crystal; space group; system; theory; remark; surface energy [J/m²]
rock-salt SnSe; Fm-3m; (001) surface, 12.0 Å film; GGA-PBE; doubtful: it includes the strain energy of another functional's geometry; 0.2
RhNiAs; P4/nmm; (100) surface, 8.9 Å film; r²SCAN; doubtful: it includes the strain energy of another functional's geometry; 1.7
Ruddlesden-Popper barium orthoplumbate; I4/mmm; (001) facet, film thickness 6.6 Å; LDA; doubtful: it includes the strain energy of another functional's geometry; 0.9
HfO2 (hafnium oxide); Pca21; (100) facet, film thickness 10.4 Å; SCAN; doubtful: it includes the strain energy of another functional's geometry; 1.5
MnFePdNi; P4mm; (110) facet, film thickness 5.7 Å; r²SCAN; doubtful: it includes the strain energy of another functional's geometry; 1.8
Sc3InAlN5; Imm2; (010) facet, film thickness 6.8 Å; GGA-PBE; -; 1.0
Zn3GeO4; R3m; (11-20) surface, 6.8 Å film; GGA-PBE; -; 0.4
nantokite (copper(I) chloride); -; (110) facet, film thickness 5.7 Å; GGA-PBE; -; -0.1
B3NP2; Imm2; (100) facet, film thickness 4.5 Å; SCAN; doubtful: it includes the strain energy of another functional's geometry; 1.6
CdZnSe2; R3m; (11-20) facet, film thickness 6.2 Å; PBEsol+D3(BJ); -; 0.7
L12 LaPd3; Pm-3m; (111) surface, 12.2 Å film; GGA-PBEsol; doubtful: it includes the strain energy of another functional's geometry; 1.3
AlB2P3; P3m1; (11-20) facet, film thickness 8.5 Å; PET-OMat-S (machine-learned potential); -; 0.9